vdW-DF2 predicts that a Bi-on-Ta substitution (site 4 of 4) in a sheet of Ta4WSe10 (1 in 8) (remark: doubtful: it includes the strain energy of another functional's geometry) has a substitution energy E_sub of 2.51 eV.
hybrid DFT (HSE06) gives a neutral As vacancy in Mg2Pd3As2 (C2/m) (28-atom cell) an electronic DOS in a window of about ±0.4 eV centered on the Fermi energy of 0.300 states/eV per atom.